Formula & Case & Theory & Remark & Result \\
\hline
bare hexagonal La2O3(0001) & ordered monolayer of the phosphonic acid C12H27O3P (R-PO(OH)2 → RPO3H* + H*, R = dodecyl, H* on a surface anion), 4.99 molecules per nm², 2 per cell & rev-vdW-DF2 & this kind of calculation missed its lab check; such changes were mostly too negative; protons moved, so the layer isn't quite the equation's product; includes a rearrangement of the surface & surface-dipole contribution to the work function change on coating (vacuum-level step, no band bending) -0.19 eV \\
bare Ag(111) substrate & ordered monolayer of the thiol C11H22S (R-SH → RS* + ½ H2, R = undec-10-enyl), packing density 3.97 molecules/nm², 2 per supercell & BEEF-vdW on rev-vdW-DF2 geometries & this kind of calculation missed its lab check; without the metal adatoms that real thiolates bind; such changes were mostly too negative & work function shift ΔΦ on coating -0.23 eV \\
bare Ta(110) substrate & ordered monolayer of the carboxylic acid C7H5F9O2 (R-COOH → RCOO* + ½ H2, R = 1H,1H,2H,2H-perfluorohexyl), packing density 2.61 molecules/nm², 1 per supercell & r2SCAN+rVV10 on rev-vdW-DF2 geometries & this kind of calculation missed its lab check; such changes were mostly too negative; a carboxylate has bent over, and binds through its carbon too & work function shift ΔΦ on coating -0.65 eV \\
bare Ru(0001) substrate & ordered monolayer of the carboxylic acid C12H25NO2 (R-COOH → RCOO* + ½ H2, R = 11-aminoundecyl), packing density 3.97 molecules/nm², 1 per supercell & optB88-vdW on rev-vdW-DF2 geometries & this kind of calculation missed its lab check; such changes were mostly too negative; noisy by about 0.05 eV & work function shift ΔΦ on coating -2.53 eV \\
Si(111), with one OH on each top Si atom & ordered monolayer of the aminosilane C22H49NSi (O-H* + R-SiMe2(NMe2) → O-SiMe2R* + HNMe2, R = octadecyl), packing density 2.61 molecules/nm², 1 per supercell & rev-vdW-DF2 & this kind of calculation missed its lab check; such changes were mostly too negative & surface-dipole contribution to the work function change on coating (vacuum-level step, no band bending) -0.19 eV \\
pristine RuO2(110) & ordered monolayer of the carboxylic acid C13H26O2 (R-COOH → RCOO* + H*, R = dodecyl, H* on a surface anion), packing density 2.55 molecules/nm², 1 per supercell & optB88-vdW on rev-vdW-DF2 geometries & this kind of calculation missed its lab check; r2SCAN+rVV10's magnetism here may be an artefact; such changes were mostly too negative; noisy by about 0.05 eV; without spin, though the layer may be magnetic & work function shift ΔΦ on coating -0.93 eV \\
bare α-Al2O3(0001) & ordered monolayer of the phosphonic acid C11H26NO3P (R-PO(OH)2 → RPO3H* + H*, R = 11-aminoundecyl, H* on a surface anion), 3.41 molecules per nm², 2 per cell & rev-vdW-DF2 & this kind of calculation missed its lab check; such changes were mostly too negative; protons moved, so the layer isn't quite the equation's product; includes a rearrangement of the surface & surface-dipole contribution to the work function change on coating (vacuum-level step, no band bending) -0.52 eV \\
bare Co(0001) substrate & ordered monolayer of the carboxylic acid C12H24O3 (R-COOH → RCOO* + ½ H2, R = 11-hydroxyundecyl), packing density 5.44 molecules/nm², 2 per supercell & BEEF-vdW on rev-vdW-DF2 geometries & this kind of calculation missed its lab check; such changes were mostly too negative & work function shift ΔΦ on coating -0.92 eV \\
bare NiAl(110) & ordered monolayer of the thiol C6H5F9S (R-SH → RS* + ½ H2, R = 1H,1H,2H,2H-perfluorohexyl), 2.47 molecules per nm², 2 per cell & optB88-vdW on rev-vdW-DF2 geometries & this kind of calculation missed its lab check; such changes were mostly too negative; noisy by about 0.05 eV & work function shift ΔΦ on coating -0.04 eV \\
bare rutile SnO2(110) & ordered monolayer of the thiol C6HF5S (R-SH → RS* + H*, R = pentafluorophenyl, H* on a surface anion), packing density 1.86 molecules/nm², 2 per supercell & rev-vdW-DF2 & this kind of calculation missed its lab check; sensitive to the slab's thickness; such changes were mostly too negative & surface-dipole contribution to the work function change on coating (vacuum-level step, no band bending) -0.74 eV \\
bare tetragonal SrTiO3(001), TiO2-ended & ordered monolayer of the sulfonic acid C6H6O3S (R-SO3H → RSO3* + H*, R = phenyl, H* on a surface anion), packing density 4.95 molecules/nm², 3 per supercell & rev-vdW-DF2 & this kind of calculation missed its lab check; such changes were mostly too negative & surface-dipole contribution to the work function change on coating (vacuum-level step, no band bending) -0.92 eV \\
bare Pd(111) & ordered monolayer of the carboxylic acid C9H18O2 (R-COOH → RCOO* + ½ H2, R = octyl), 4.36 molecules per nm², 2 per cell & r2SCAN+rVV10 on rev-vdW-DF2 geometries & this kind of calculation missed its lab check; r2SCAN+rVV10's magnetism here may be an artefact; such changes were mostly too negative & work function shift ΔΦ on coating -1.12 eV \\
bare rutile TiO2(110) & ordered monolayer of the alcohol C10H5F17O (R-OH → RO* + H*, R = 1H,1H,2H,2H-perfluorodecyl, H* on a surface anion), 3.49 molecules per nm², 2 per cell & r2SCAN+rVV10 on rev-vdW-DF2 geometries & this kind of calculation missed its lab check; sensitive to the slab's thickness; such changes were mostly too negative; protons moved, so the layer isn't quite the equation's product & surface-dipole contribution to the work function change on coating (vacuum-level step, no band bending) -0.16 eV \\
bare Pt(111) & ordered monolayer of the sulfonic acid C4H10O3S (R-SO3H → RSO3* + ½ H2, R = butyl), 3.75 molecules per nm², 1 per cell & BEEF-vdW on rev-vdW-DF2 geometries & this kind of calculation missed its lab check; such changes were mostly too negative & work function shift ΔΦ on coating -0.06 eV \\
bare CoSi2(111), ending in a Si-Co-Si trilayer & ordered monolayer of the thiol C4H10S (R-SH → RS* + ½ H2, R = butyl), 4.1 molecules per nm², 2 per cell & r2SCAN+rVV10 on rev-vdW-DF2 geometries & this kind of calculation missed its lab check; such changes were mostly too negative & work function shift ΔΦ on coating -1.95 eV \\
bare Cu(100) substrate & ordered monolayer of the alcohol C18H38O (R-OH → RO* + ½ H2, R = octadecyl), packing density 5.26 molecules/nm², 2 per supercell & r2SCAN+rVV10 on rev-vdW-DF2 geometries & this kind of calculation missed its lab check; such changes were mostly too negative & work function shift ΔΦ on coating -1.33 eV \\
pristine RuAl(110) & ordered monolayer of the carboxylic acid C3H6O2 (R-COOH → RCOO* + ½ H2, R = ethyl), packing density 3.19 molecules/nm², 2 per supercell & r2SCAN+rVV10 on rev-vdW-DF2 geometries & this kind of calculation missed its lab check; r2SCAN+rVV10's magnetism here may be an artefact; such changes were mostly too negative & work function shift ΔΦ on coating -1.05 eV \\
H-saturated diamond(111) with a single H bonded to each surface C atom & ordered monolayer of the alkyne C12H5F17 (C-H* + R-C≡CH → C-CH=CHR*, R = 1H,1H,2H,2H-perfluorodecyl), packing density 3.65 molecules/nm², 2 per supercell & optB88-vdW on rev-vdW-DF2 geometries & this kind of calculation missed its lab check; such changes were mostly too negative & surface-dipole contribution to the work function change on coating (vacuum-level step, no band bending) 1.38 eV \\
bare Rh(111) substrate & ordered monolayer of the thiol C10H5F17S (R-SH → RS* + ½ H2, R = 1H,1H,2H,2H-perfluorodecyl), packing density 2.3 molecules/nm², 1 per supercell & rev-vdW-DF2 & this kind of calculation missed its lab check; such changes were mostly too negative & work function shift ΔΦ on coating -0.24 eV \\
bare MgO(100) & ordered monolayer of the alcohol C4H10O (R-OH → RO* + H*, R = butyl, H* on a surface anion), 4.55 molecules per nm², 2 per cell & BEEF-vdW on rev-vdW-DF2 geometries & this kind of calculation missed its lab check; such changes were mostly too negative; protons moved, so the layer isn't quite the equation's product & surface-dipole contribution to the work function change on coating (vacuum-level step, no band bending) 0.11 eV \\
bare Al(111) & ordered monolayer of the phosphonic acid C11H23O3P (R-PO(OH)2 → RPO3H* + ½ H2, R = undec-10-enyl), 4.84 molecules per nm², 1 per cell & r2SCAN+rVV10 on rev-vdW-DF2 geometries & this kind of calculation missed its lab check; such changes were mostly too negative; a thicker slab binds a little more weakly & work function shift ΔΦ on coating -1.85 eV \\
4H-polytype SiC(0001) with every topmost Si atom bearing one OH & ordered monolayer of the aminosilane C16H37NSi (O-H* + R-SiMe2(NMe2) → O-SiMe2R* + HNMe2, R = dodecyl), packing density 2.44 molecules/nm², 1 per supercell & r2SCAN+rVV10 on rev-vdW-DF2 geometries & this kind of calculation missed its lab check; on the hexagonally stacked one of this polytype's two terraces; such changes were mostly too negative; the uncoated slab has two close forms, which differ in work function & surface-dipole contribution to the work function change on coating (vacuum-level step, no band bending) -0.16 eV \\
bare GaN(10-10) & ordered monolayer of the thiol C11H24OS (R-SH → RS* + H*, R = 11-hydroxyundecyl, H* on a surface anion), 3.04 molecules per nm², 1 per cell & BEEF-vdW on rev-vdW-DF2 geometries & this kind of calculation missed its lab check; such changes were mostly too negative & surface-dipole contribution to the work function change on coating (vacuum-level step, no band bending) -0.44 eV \\
clean wurtzite ZnO(10-10) & ordered monolayer of the thiol C11H25NS (R-SH → RS* + H*, R = 11-aminoundecyl, H* on a surface anion), packing density 4.47 molecules/nm², 3 per supercell & r2SCAN+rVV10 on rev-vdW-DF2 geometries & this kind of calculation missed its lab check; such changes were mostly too negative & surface-dipole contribution to the work function change on coating (vacuum-level step, no band bending) -1.66 eV \\
bare Au(111) substrate & ordered monolayer of the amine C12H27N (R-NH2 → RNH2*, R = dodecyl), packing density 3.92 molecules/nm², 2 per supercell & rev-vdW-DF2 & this kind of calculation missed its lab check; such changes were mostly too negative; without the herringbone reconstruction & work function shift ΔΦ on coating -2.54 eV \\
pristine TiC(100) & ordered monolayer of the phosphonic acid C4H11O3P (R-PO(OH)2 → RPO3H* + ½ H2, R = butyl), packing density 3.06 molecules/nm², 2 per supercell & rev-vdW-DF2 & this kind of calculation missed its lab check; such changes were mostly too negative & work function shift ΔΦ on coating -0.14 eV \\
bare β-Ga2O3(010) & ordered monolayer of the phosphonic acid C18H39O3P (R-PO(OH)2 → RPO3H* + H*, R = octadecyl, H* on a surface anion), 1.46 molecules per nm², 1 per cell & optB88-vdW on rev-vdW-DF2 geometries & this kind of calculation missed its lab check; such changes were mostly too negative; protons moved, so the layer isn't quite the equation's product & surface-dipole contribution to the work function change on coating (vacuum-level step, no band bending) -0.37 eV \\
bare Ni(111) substrate & ordered monolayer of the phosphonic acid C18H39O3P (R-PO(OH)2 → RPO3H* + ½ H2, R = octadecyl), packing density 4.81 molecules/nm², 1 per supercell & optB88-vdW on rev-vdW-DF2 geometries & this kind of calculation missed its lab check; such changes were mostly too negative; noisy by about 0.05 eV & work function shift ΔΦ on coating -1.35 eV \\
bare monoclinic ZrO2(-111) & ordered monolayer of the amine C6H7N (R-NH2 → RNH2*, R = phenyl), 4.51 molecules per nm², 2 per cell & rev-vdW-DF2 & this kind of calculation missed its lab check; such changes were mostly too negative & surface-dipole contribution to the work function change on coating (vacuum-level step, no band bending) -1.62 eV \\
pristine TiN(100) & ordered monolayer of the carboxylic acid C8H8O2 (R-COOH → RCOO* + ½ H2, R = benzyl), packing density 4.48 molecules/nm², 2 per supercell & BEEF-vdW on rev-vdW-DF2 geometries & this kind of calculation missed its lab check; such changes were mostly too negative & work function shift ΔΦ on coating 0.42 eV \\